| crystal | space group | case | functional | result |
|---|---|---|---|---|
| hexagonal ordered Si0.5Sn0.5 | P-6m2, no. 187 | -1.6% biaxial strain in the (0001) plane | r²SCAN | strain energy 7.060 meV per atom; mean in-plane stress σ∥ (positive = tensile) -2.681 GPa |
| rutile iridium oxide | - | -0.75% biaxial strain in the (100) plane | MACE-MPA-0 (machine-learned potential) | strain energy 0.930 meV per atom; mean in-plane stress σ∥ (positive = tensile) -1.775 GPa |
| zinc blende ZnO | - | +2.4% biaxial strain in the (001) plane | PBE+D3 | strain energy 3.450 meV per atom; mean in-plane stress σ∥ (positive = tensile) 1.941 GPa |
| wurtzite AlN | P63mc | +2.4% uniaxial strain along [1-100], other dimensions held | MEAM (force field) | strain energy 5.899 meV per atom; uniaxial tensile stress (negative in compression) 7.242 GPa |
| zinc blende ZnSe | - | +2% biaxial strain in the (001) plane, other dimensions held | GGA-PBE | strain energy 7.070 meV per atom; mean in-plane stress σ∥ (positive = tensile) 2.292 GPa |
| rhombohedral lanthanum aluminate | - | +1% biaxial strain in the (0001) plane | PET-OMat-S (machine-learned potential) | strain energy 2.801 meV per atom; mean in-plane stress σ∥ (positive = tensile) 3.962 GPa |
| B2 YZn | Pm-3m, no. 221 | -2% biaxial strain in the (001) plane | SevenNet-0 (machine-learned potential) | strain energy 5.025 meV per atom; mean in-plane stress σ∥ (positive = tensile) -1.793 GPa |
| trigonal BeZnSeTe | P3m1, no. 156 | +1.5% biaxial strain in the (0001) plane | LDA | strain energy 3.934 meV per atom; mean in-plane stress σ∥ (positive = tensile) 2.120 GPa |
| alpha-Ti | P63/mmc | -1.5% biaxial strain in the (0001) plane | PET-OMat-S (machine-learned potential) | strain energy 4.789 meV per atom; mean in-plane stress σ∥ (positive = tensile) -2.841 GPa |
| 4H-Ag | P63/mmc | -4.5% biaxial strain in the (0001) plane | PET-OMat-S (machine-learned potential) | strain energy 42.06 meV per atom; mean in-plane stress σ∥ (positive = tensile) -9.687 GPa |
| GaBAs2 | R3m | -2.25% biaxial strain in the (0001) plane | LAK | strain energy 13.00 meV per atom; mean in-plane stress σ∥ (positive = tensile) -5.140 GPa |
| graphite (carbon) | P63/mmc, no. 194 | +4.5% shear strain between [1-100] and [11-20] | LDA | strain energy 22.83 meV per atom; shear stress component 19.42 GPa |
| half-Heusler titanium cobalt antimonide | - | +2.4% biaxial strain in the (001) plane | WC | strain energy 18.64 meV per atom; mean in-plane stress σ∥ (positive = tensile) 7.125 GPa |
| lonsdaleite silicon | - | +0.5% uniaxial strain along [11-20] | MS2 | strain energy 0.264 meV per atom; uniaxial tensile stress (negative in compression) 0.923 GPa |
| cubic BaF2 | Fm-3m | +1.5% uniaxial strain along [110] | GGA-PBE | strain energy 1.081 meV per atom; uniaxial tensile stress (negative in compression) 1.142 GPa |
| Ge3Si | P-4m2 | -1.5% biaxial strain in the (001) plane | GGA-PBE | strain energy 4.383 meV per atom; mean in-plane stress σ∥ (positive = tensile) -2.085 GPa |
| tetragonal ordered Si0.5Ge0.25Sn0.25 | P-4m2, no. 115 | -2% biaxial strain in the (001) plane | GFN1-xTB (tight binding) | strain energy 6.092 meV per atom; mean in-plane stress σ∥ (positive = tensile) -1.944 GPa |
| cubic cadmium fluoride | - | +2.25% biaxial strain in the (001) plane | PET-OMat-S (machine-learned potential) | strain energy 7.275 meV per atom; mean in-plane stress σ∥ (positive = tensile) 3.749 GPa |
| tetragonal strontium carbide | - | -1% uniaxial strain along [110] | GGA-PBEsol | strain energy 0.686 meV per atom; uniaxial tensile stress (negative in compression) -1.037 GPa |
| zinc blende gallium antimonide | F-43m, no. 216 | +2% biaxial strain in the (001) plane | PET-MAD-S 1.6 (machine-learned potential) | strain energy 5.382 meV per atom; mean in-plane stress σ∥ (positive = tensile) 1.469 GPa |
| zinc blende aluminum arsenide | F-43m, no. 216 | -0.8% uniaxial strain along [001] | GGA-PBEsol | strain energy 0.339 meV per atom; uniaxial tensile stress (negative in compression) -0.559 GPa |
| rhombohedral HfSiC2 | R3m, no. 160 | +2.4% biaxial strain in the (0001) plane | GGA-PBEsol | strain energy 14.82 meV per atom; mean in-plane stress σ∥ (positive = tensile) 7.353 GPa |
| InGaAlP3 | P3m1 | +0.8% uniaxial strain along [0001] | GFN1-xTB (tight binding) | strain energy 0.526 meV per atom; uniaxial tensile stress (negative in compression) 0.910 GPa |
| MgZnO2 | P4/mmm | +3% shear strain between [001] and [100] | PBE+D3(BJ) | strain energy 2.913 meV per atom; shear stress component 3.398 GPa |
| phi-AgIn2 | - | +1% biaxial strain in the (001) plane, other dimensions held | PET-MAD-S 1.6 (machine-learned potential) | strain energy 1.656 meV per atom; mean in-plane stress σ∥ (positive = tensile) 1.157 GPa |
| beta-beryllium oxide | - | +0.75% shear strain between [100] and [001] | Tersoff (force field) | strain energy 0.231 meV per atom; shear stress component 1.246 GPa |
| sinoite (disilicon dinitride oxide) | - | +1% uniaxial strain along [010] | PET-OMat-S (machine-learned potential) | strain energy 0.809 meV per atom; uniaxial tensile stress (negative in compression) 2.145 GPa |
| tetragonal AlBP2 | P-4m2, no. 115 | +2% uniaxial strain along [100] | PET-OMAD-S (machine-learned potential) | strain energy 3.050 meV per atom; uniaxial tensile stress (negative in compression) 3.190 GPa |
| cubic magnesium oxide | Fm-3m, no. 225 | +4.5% shear strain between [001] and [110] | r²SCAN+rVV10 | strain energy 9.232 meV per atom; shear stress component 7.161 GPa |
| bcc tungsten | - | -1% biaxial strain in the (111) plane | GFN1-xTB (tight binding) | strain energy 6.273 meV per atom; mean in-plane stress σ∥ (positive = tensile) -6.046 GPa |
| fcc palladium | - | +1.2% uniaxial strain along [001] | PET-OMat-S (machine-learned potential) | strain energy 0.304 meV per atom; uniaxial tensile stress (negative in compression) 0.536 GPa |
| rhombohedral ordered Sc0.5In0.5N | R-3m, no. 166 | -1.2% biaxial strain in the (10-10) plane | MACE-MPA-0 (machine-learned potential) | strain energy 3.582 meV per atom; mean in-plane stress σ∥ (positive = tensile) -4.051 GPa |